DFT results

[MACE-MPA-0 (machine-learned potential)] orthorhombic CCaO3 (Pnma, #62): E_f = -2.4 eV/atom [experiment: formation enthalpy = -1207.1 kJ/mol (aragonite)]
[DFT-PBEsol] Ca3Cl3P perovskite: E_f = -2.1 eV/atom
[DFT-r2SCAN] NaAsNCl (R3m): E_f = -0.4 eV/atom
[BLYP] PdNiGe (P4/nmm) (remark: doubtful: it includes the strain energy of another functional's geometry): E_f = -0.2 eV/atom
[DFT-PBE] monoclinic As6Co3NiSb2 (P2/m, #10): E_f = -0.2 eV/atom
[PET-OMAD-S+D3(BJ) (machine-learned potential)] monoclinic Mo3S6Se2W (Cm, #8): E_f = -1.0 eV/atom
[DFT-PBE] LuTmIn2 (Fm-3m): E_f = -0.4 eV/atom
[DFT-PBE] trigonal Ge2O5Y2 (P-3m1, #164) (remark: doubtful: it includes the strain energy of another functional's geometry): E_f = -2.1 eV/atom
[vdW-DF-cx] TaW3S7Te (Cm): E_f = -1.0 eV/atom
[DFT-r2SCAN] monoclinic Si4Ti3W (Pm, #6): E_f = -0.6 eV/atom
[PET-OMat-S (machine-learned potential)] tetragonal LaNi2Si2 (I4/mmm, #139): E_f = -0.8 eV/atom
[DFT-PBE] tetragonal F4RbSc (P4/mbm, #127): E_f = -3.6 eV/atom
[rSCAN] monoclinic InLu3O6 (Pm, #6) (remark: doubtful: it includes the strain energy of another functional's geometry): E_f = -3.3 eV/atom
[PET-OMat-S (machine-learned potential)] HfMnP (P4/nmm): E_f = -1.0 eV/atom
[PET-OMat-S+D3(BJ) (machine-learned potential)] Li4SiCS6 (C2): E_f = -0.8 eV/atom
[DFT-PBEsol] cubic BRh3Sc (Pm-3m, #221): E_f = -0.7 eV/atom
[DFT-PBE] trigonal Al10NbW (P312, #149): E_f = -0.2 eV/atom
[SevenNet-l3i5 (machine-learned potential)] trigonal Mo5N6Ti (P-3m1, #164): E_f = -0.4 eV/atom
[DFT-PBEsol] cubic CoRu (Pm-3m, #221): E_f = 0.4 eV/atom
[WC] tetragonal perovskite BaO3Ti: E_f = -3.2 eV/atom [experiment: formation enthalpy = -1659.8 kJ/mol (298 K)]
[DFT-PBE] hexagonal GePt6Si2 (P-6, #174) (remark: doubtful: it includes the strain energy of another functional's geometry): E_f = -0.5 eV/atom
[PET-OMat-S (machine-learned potential)] monoclinic PbSeSn2Te2 (P21/m, #11): E_f = -0.4 eV/atom
[DFT-PBE] trigonal AsCoIPt (P3m1, #156): E_f = 0.1 eV/atom
[DFT-PBE] tetragonal Ge3Si2Sn (I-4m2, #119): E_f = 0.1 eV/atom
[DFT-r2SCAN] hexagonal Al3C5Hf3 (P63/mmc, #194): E_f = -0.8 eV/atom
[DFT-PBEsol] cubic PTi (Fm-3m, #225), relaxed from the rocksalt structure: E_f = -1.2 eV/atom [experiment: PTi (hexagonal, P63/mmc): formation enthalpy = -283 kJ/mol (298 K)]
[DFT-PBE] orthorhombic MoN2W (Pmm2, #25): E_f = -0.2 eV/atom
[DFT (LDA)] trigonal C3GeSi4 (P3m1, #156): E_f = 0.1 eV/atom
[DFT-r2SCAN] Pb2HfNbO6 (Fm-3m): E_f = -2.5 eV/atom
[DFT-PBEsol] cubic perovskite Br3KPb (Pm-3m, #221): E_f = -1.3 eV/atom
[RPBE] tetragonal FeMnPb2Y2 (P-4m2, #115): E_f = -0.1 eV/atom
[DFT-PBEsol] orthorhombic CdPb5S6 (Cmm2, #35) (remark: doubtful: it includes the strain energy of another functional's geometry): E_f = -0.5 eV/atom